Computed values

When MnFe2Si (Fm-3m) (-0.75% uniaxial strain along [001]) is calculated with MS0, the net magnetic moment μ is 0.8 Bohr magnetons per atom. Experimentally, unstrained MnFe2Si (L21, Fm-3m) has a saturation moment per atom of 0.44 μB (spontaneous magnetisation at 4.2 or 5 K).